| compound | space group | system | experiment | functional | computed E_gap [eV] |
|---|---|---|---|---|---|
| Nb3SeTe8 | C2/m | +2.25% shear strain between [100] and [010] | - | TM | 0.00 |
| wurtzite HgS | P63mc | - | HgS (hexagonal, P3121): band gap 2.0 eV (300 K) | hybrid DFT (HSE06) | 0.52 |
| Ga3BN3P | No. 156 | - | - | hybrid DFT (HSE06) | 1.37 |
| TaAu5 | C2/m | at 3 GPa | - | HISS+SOC | 0.00 |